{"compound": "GaSb", "space_group": "F-43m", "system": "recoiling Sb atom, bonded to 4 Ga, 144-atom cell at 0 K, kicked along [0.17 -1 0.01], 48° from pointing at a bonded neighbour, on a line that passes 1.8 Å from the Ga atom 4.8 Å ahead", "method": "r²SCAN molecular dynamics", "remark": "not checked against measurements", "energy stored in the relaxed damage (after a recoil of 15.7 eV) [eV]": 1.41, "energy stored in the relaxed damage (after a recoil of 17.2 eV) [eV]": 3.03, "energy stored in the relaxed damage (after a recoil of 18.8 eV) [eV]": 6.35, "energy stored in the relaxed damage (after a recoil of 20.6 eV) [eV]": 6.47}
{"compound": "WSe2", "system": "W primary knock-on atom (PKA), 2H polytype, bonded to 6 Se, 150-atom supercell at 0 K, r2SCAN+rVV10 lattice, recoil along [-1 0.52 0.48 0.11], 36° off a bond direction, passing 0.9 Å from the W atom 3.2 Å ahead, single trajectory at 51.4 eV recoil", "method": "HSE06 on r²SCAN geometries", "remark": "not checked against measurements", "energy stored in the relaxed damage [eV]": 6.91}
{"compound": "AlSb", "space_group": "No. 216", "system": "Sb primary knock-on atom (PKA), E_PKA = 14.3 eV, one run, T = 0 K, 144 atoms, CN = 4 (Al), initial velocity along [1 0.08 0.09], 55° off the PKA→bonded neighbor vector, impact parameter b = 1.6 Å to Al 4.9 Å ahead", "method": "r²SCAN", "remark": "not checked against measurements", "energy stored in the relaxed damage [eV]": 7.29}
{"compound": "BN", "system": "recoiling B atom, hexagonal BN structure, bonded to 3 N, 192-atom cell at 0 K, at r2SCAN+rVV10's lattice, kicked along [-0.54 -0.46 1 0.4], 43° from pointing at a bonded neighbour, on a line that passes 0.8 Å from the B atom 5.0 Å ahead", "method": "r²SCAN molecular dynamics", "remark": "not checked against measurements; run without spin, though a magnetic state lies lower", "energy stored in the relaxed damage (after a recoil of 32.6 eV) [eV]": 14.42}
{"compound": "SiC", "space_group": "P63mc", "system": "recoiling C atom, 4H polytype, on one of the polytype's inequivalent sites, bonded to 4 Si, 192-atom cell at 0 K, kicked along [-1 0.52 0.48 0.73], 45° from pointing at a bonded neighbour, on a line that passes 0.9 Å from the Si atom 4.3 Å ahead", "method": "r²SCAN molecular dynamics", "remark": "not checked against measurements; run without spin, though a magnetic state lies lower", "energy stored in the relaxed damage (after a recoil of 27.1 eV) [eV]": 11.72}
{"compound": "Si2N2O", "system": "O primary knock-on atom (PKA), sinoite lattice with c < b < a, 2-fold Si-coordinated site, cell size 200 atoms, temperature 0 K, [-0.15 1 0.99] knock-on, 64° off the vector to a bonded neighbour, O atom 3.3 Å ahead with a lateral offset of 0.7 Å, one simulation with 15.7 eV transferred to the struck atom", "method": "PBEsol on r²SCAN geometries", "remark": "not checked against measurements", "energy stored in the relaxed damage [eV]": 7.70}
{"compound": "Sb2Te3", "system": "Te primary knock-on atom (PKA), tetradymite structure, 3-fold coordinated by Sb, 140-atom supercell at 0 K, r2SCAN+rVV10 lattice constants, recoil ~3° from [000-1] and 121° from a bond direction, impact parameter 2.2 Å with the Sb atom 4.8 Å ahead, single trajectory at 10.9 eV recoil energy", "method": "HSE06 on r²SCAN geometries", "remark": "not checked against measurements", "energy stored in the relaxed damage [eV]": 2.42}
{"compound": "InP", "space_group": "No. 216", "system": "In primary knock-on atom (PKA), 15.7 eV PKA bonded to 4 P, 144-atom supercell, 0 K, recoil along [0.27 -0.77 1], 48° from the direction to a bonded neighbor, impact parameter 1.0 Å relative to the In atom 4.0 Å ahead, single trajectory", "method": "RPBE on r²SCAN geometries", "remark": "not checked against measurements", "energy stored in the relaxed damage [eV]": 4.85}